Compound, Case, Method, Remark, Result
the reaction SiH3CH2CHCH2* → SiH2CH2CHCH2* + H* on Ni-terminated δ-Ni2Si(100) (axes b < a < c), -, rev-vdW-DF2, not checked against measurements, reaction energy with each species adsorbed separately -0.26 eV
reaction PhEt* + O* → cyclo[C(CHCH3)CHCHCHCHCH]* + OH* on Mo(110), PhEt: ethylbenzene, optB88-vdW//rev-vdW-DF2, not checked against measurements, reaction energy with each species adsorbed separately 0.53 eV
clean Ru(0001) surface, "reaction HfCp(OMe)3 → Hf(C5H5)(OMe)2* + OMe* (HfCp(OMe)3 = (cyclopentadienyl)trimethoxohafnium), 1.01 nm² cell", rev-vdW-DF2//r2SCAN+rVV10, not checked against measurements, "reaction energy with the products still adsorbed and the surface annealed, referenced to the separated reactants -2.25 eV"
"methylated amorphous SiO2 (a model of SiOCH), with 2.8 Si-CH3 and 1.4 OH per nm²", "reaction OH* + phenol → OPh* + H2O, 1.45 nm² cell", rev-vdW-DF2//r2SCAN+rVV10, not checked against measurements; one patch of a glass that a learned potential made; the slab may have a lower form, ΔEr for forming the adsorbed products from the non-interacting reactants -0.50 eV; energy of the separated products relative to the separated reactants -0.23 eV; product desorption energy 0.27 eV
*Hf(NH2) → *Hf(NH) + *H on the Hf/N-terminated HfN(100) facet, -, optB88-vdW//rev-vdW-DF2, this method puts whole depositions too far uphill; the program warned about an electronic state, reaction energy with each species adsorbed separately -0.61 eV
the reaction NH* → H* + N* on Si-terminated IrSi(011) (axes b < a < c), -, RPBE//rev-vdW-DF2, not checked against measurements, reaction energy with each species adsorbed separately 0.77 eV
reaction Rh(C2H4)2(Cp)* → Rh(C2H4)(Cp)* + C2H4* on Al/Rh-terminated RhAl(110), -, RPBE//rev-vdW-DF2, this method puts whole depositions too far uphill, reaction energy with each species adsorbed separately -0.61 eV
the reaction HCl* → Cl* + H* on Si-terminated tetragonal MoSi2(112) precovered with 4.8 Si per nm², 1.24 nm² cell, rev-vdW-DF2, not checked against measurements; an adsorbed state may be short-lived, reaction energy with each species adsorbed separately -1.62 eV
dissociation of adsorbed HCN into CH* and N* on Si-terminated Mo5Si3(110), -, RPBE//rev-vdW-DF2, not checked against measurements, reaction energy with each species adsorbed separately -0.76 eV
pristine TiN(100), "reaction TiCl4 → TiCl4* (between the inhibitors) at a full inhibitor layer of acetylacetone (enol) (bound by Hacac → C5H7O2* + ½ H2; 3.4 per nm²), less one molecule per cell,, 1.78 nm² cell", r2SCAN+rVV10, not checked against measurements, ΔEr for forming the adsorbed products from the non-interacting reactants -2.13 eV
elementary step CH* → C* + H* on NiSi(111) (Ni/Si-terminated), -, optB88-vdW//rev-vdW-DF2, not checked against measurements; the surface itself rearranges, reaction energy with each species adsorbed separately 0.39 eV
a-Si3N4 with an areal density of 4.3 per nm² for NH2 and 4.3 per nm² for NH, "reaction [C6H4N3]* + MoO2Cl2 → Cl* + [C6H4N3]MoO2Cl at a full inhibitor layer of benzotriazole (bound by benzotriazole + NH2* → C6H4N3* + NH3; 3.4 per nm²), less one molecule per cell,, 1.16 nm² cell", rev-vdW-DF2//r2SCAN+rVV10, not checked against measurements; its edge-sharing tetrahedra may be unusually reactive; one patch of a glass that a learned potential made; the slab has a lower form, ΔEr for forming the adsorbed products from the non-interacting reactants -0.15 eV; energy of the separated products relative to the separated reactants 0.50 eV